Computed values

Q: What does PBEsol give for the (001) surface of CoNiSi4 (space group C2/m) (19.3 Å film)?
A: The surface energy is 2.02 J/m2.